DFT results

When gaseous HN(CH3)2 (10 Pa in 100 Pa of N2) is calculated with unimolecular rate theory on PBE0-D3(BJ) (remark: the same calculation in ωB97M-V missed its lab check on main-group rates), the log10(k_max / s⁻¹) for total one-step unimolecular decomposition at 100 °C, with k_max an upper bound is -27.4, the log10(k_max / s⁻¹) for total one-step unimolecular decomposition at 200 °C, with k_max an upper bound is -17.8, the log10(k_max / s⁻¹) for total one-step unimolecular decomposition at 300 °C, with k_max an upper bound is -11.6, the log10(k_max / s⁻¹) for total one-step unimolecular decomposition at 400 °C, with k_max an upper bound is -7.4 and the T at which k_uni,max = 0.01 s⁻¹ (upper bound, all one-step unimolecular decomposition channels) is 610 °C.
When gaseous CH3NNH (10 Pa in 100 Pa of N2) is calculated with unimolecular rate theory on ωB97M(2)//PBE0-D3(BJ) (remark: the same calculation in ωB97M-V missed its lab check on main-group rates), the log10(k_max / s⁻¹) for total one-step unimolecular decomposition at 100 °C, with k_max an upper bound is -15.8, the log10(k_max / s⁻¹) for total one-step unimolecular decomposition at 200 °C, with k_max an upper bound is -9.7, the log10(k_max / s⁻¹) for total one-step unimolecular decomposition at 300 °C, with k_max an upper bound is -5.7, the log10(k_max / s⁻¹) for total one-step unimolecular decomposition at 400 °C, with k_max an upper bound is -3.0 and the T at which k_uni,max = 0.01 s⁻¹ (upper bound, all one-step unimolecular decomposition channels) is 450 °C.